Q: What does optB88-vdW//rev-vdW-DF2 give for CH2CO adsorbed on W(110) (remark: the same calculation in rev-vdW-DF2 missed its lab check on binding energies)?
A: The harmonic free energy of adsorption at 10 Pa (200 °C) is -1.55 eV, the harmonic free energy of adsorption at 10 Pa (300 °C) is -1.28 eV and the harmonic free energy of adsorption at 10 Pa (400 °C) is -1.00 eV.

Q: What does r2SCAN+rVV10//rev-vdW-DF2 give for HCl adsorbed on the Rh (111) facet (remark: the same calculation in rev-vdW-DF2 missed its lab check on binding energies; the slab's lower magnetic state isn't used)?
A: The harmonic free energy of adsorption at 10 Pa (200 °C) is 0.49 eV, the harmonic free energy of adsorption at 10 Pa (300 °C) is 0.68 eV and the harmonic free energy of adsorption at 10 Pa (400 °C) is 0.86 eV.

Task: estimate the optB88-vdW//rev-vdW-DF2 result for AlHBr2 adsorbed on the Al-terminated Al3Ti(110) surface (remark: the same calculation in rev-vdW-DF2 missed its lab check on binding energies).
Answer: harmonic free energy of adsorption at 10 Pa (200 °C) -0.74 eV, harmonic free energy of adsorption at 10 Pa (300 °C) -0.47 eV and harmonic free energy of adsorption at 10 Pa (400 °C) -0.21 eV

Q: What does r2SCAN+rVV10//rev-vdW-DF2 give for adsorbed C2H4 on Al/Sc-terminated Al3Sc(111) (remark: the same calculation in rev-vdW-DF2 missed its lab check on binding energies)?
A: The harmonic free energy of adsorption at 10 Pa (200 °C) is 0.06 eV, the harmonic free energy of adsorption at 10 Pa (300 °C) is 0.32 eV and the harmonic free energy of adsorption at 10 Pa (400 °C) is 0.56 eV.

Q: What does rev-vdW-DF2 give for NbI3 adsorbed on the Si-terminated NbSi2(10-12) surface (remark: this method missed its lab check on binding energies; the surface itself rearranges)?
A: The harmonic free energy of adsorption at 10 Pa (200 °C) is -3.58 eV, the harmonic free energy of adsorption at 10 Pa (300 °C) is -3.27 eV and the harmonic free energy of adsorption at 10 Pa (400 °C) is -2.96 eV.

Task: estimate the r2SCAN+rVV10//rev-vdW-DF2 result for CH3NC(CH3)NCH2 adsorbed on Al/Ni-terminated NiAl(110) (remark: the same calculation in rev-vdW-DF2 missed its lab check on binding energies).
Answer: harmonic free energy of adsorption at 10 Pa (200 °C) -1.22 eV, harmonic free energy of adsorption at 10 Pa (300 °C) -0.92 eV and harmonic free energy of adsorption at 10 Pa (400 °C) -0.62 eV

Q: What does rev-vdW-DF2 give for SiBr2I2 adsorbed on Si-terminated C49-TiSi2(021) (axes a < c < b) (remark: this method missed its lab check on binding energies; some starts fell apart, so it may be short-lived)?
A: The harmonic free energy of adsorption at 10 Pa (200 °C) is 0.81 eV, the harmonic free energy of adsorption at 10 Pa (300 °C) is 1.08 eV and the harmonic free energy of adsorption at 10 Pa (400 °C) is 1.35 eV.

Task: estimate the rev-vdW-DF2 result for HCl adsorption on Ni-terminated δ-Ni2Si(100), axes ordered b < a < c (remark: this method missed its lab check on binding energies; some starts fell apart, so it may be short-lived).
Answer: harmonic free energy of adsorption at 10 Pa (200 °C) 0.50 eV, harmonic free energy of adsorption at 10 Pa (300 °C) 0.70 eV and harmonic free energy of adsorption at 10 Pa (400 °C) 0.89 eV

Task: estimate the r2SCAN+rVV10//rev-vdW-DF2 result for SiHF3 adsorbed on Ru/Si-terminated CsCl-type RuSi(110) (remark: the same calculation in rev-vdW-DF2 missed its lab check on binding energies; a pose with a barely broken bond is lower; some starts fell apart, so it may be short-lived).
Answer: harmonic free energy of adsorption at 10 Pa (200 °C) 0.83 eV, harmonic free energy of adsorption at 10 Pa (300 °C) 1.05 eV and harmonic free energy of adsorption at 10 Pa (400 °C) 1.26 eV

Task: estimate the optB88-vdW//rev-vdW-DF2 result for MoOF2 adsorbed on Mo(110) (remark: the same calculation in rev-vdW-DF2 missed its lab check on binding energies; some starts fell apart, so it may be short-lived).
Answer: harmonic free energy of adsorption at 10 Pa (200 °C) -3.00 eV, harmonic free energy of adsorption at 10 Pa (300 °C) -2.71 eV and harmonic free energy of adsorption at 10 Pa (400 °C) -2.43 eV

Q: What does optB88-vdW//rev-vdW-DF2 give for Ti(CH3CH(CH3)O)4 adsorbed on Al-terminated γ-TiAl(110) (remark: the same calculation in rev-vdW-DF2 missed its lab check on binding energies)?
A: The harmonic free energy of adsorption at 10 Pa (200 °C) is -1.65 eV, the harmonic free energy of adsorption at 10 Pa (300 °C) is -1.26 eV and the harmonic free energy of adsorption at 10 Pa (400 °C) is -0.87 eV.

Task: estimate the RPBE//rev-vdW-DF2 result for TaF5 adsorbed on Al-terminated Al3Ta(110) (remark: the same calculation in rev-vdW-DF2 missed its lab check on binding energies).
Answer: harmonic free energy of adsorption at 10 Pa (200 °C) 0.55 eV, harmonic free energy of adsorption at 10 Pa (300 °C) 0.83 eV and harmonic free energy of adsorption at 10 Pa (400 °C) 1.12 eV

Q: What does optB88-vdW//rev-vdW-DF2 give for Ru(EtCp)2 adsorbed on Ru(10-15) (remark: the same calculation in rev-vdW-DF2 missed its lab check on binding energies)?
A: The harmonic free energy of adsorption at 10 Pa (200 °C) is -1.72 eV, the harmonic free energy of adsorption at 10 Pa (300 °C) is -1.44 eV and the harmonic free energy of adsorption at 10 Pa (400 °C) is -1.17 eV.

Q: What does RPBE//rev-vdW-DF2 give for the BH2OC(CF3)(CHC(CF3)(O)) adsorbate on Ir(211) (remark: the same calculation in rev-vdW-DF2 missed its lab check on binding energies; a bond is so stretched that an adsorbate may be little more than its pieces; some starts fell apart, so it may be short-lived)?
A: The harmonic free energy of adsorption at 10 Pa (200 °C) is 0.20 eV, the harmonic free energy of adsorption at 10 Pa (300 °C) is 0.49 eV and the harmonic free energy of adsorption at 10 Pa (400 °C) is 0.77 eV.

Q: What does rev-vdW-DF2 give for CH3CHCHC(CH3)O adsorbed on the Si-terminated CoSi2(111) surface (remark: this method missed its lab check on binding energies)?
A: The harmonic free energy of adsorption at 10 Pa (200 °C) is -0.15 eV, the harmonic free energy of adsorption at 10 Pa (300 °C) is 0.16 eV and the harmonic free energy of adsorption at 10 Pa (400 °C) is 0.46 eV.

Task: estimate the rev-vdW-DF2 result for adsorbed AlClF2 on Al/Rh-terminated RhAl(110) (remark: this method missed its lab check on binding energies; some starts fell apart, so it may be short-lived).
Answer: harmonic free energy of adsorption at 10 Pa (200 °C) -0.72 eV, harmonic free energy of adsorption at 10 Pa (300 °C) -0.46 eV and harmonic free energy of adsorption at 10 Pa (400 °C) -0.20 eV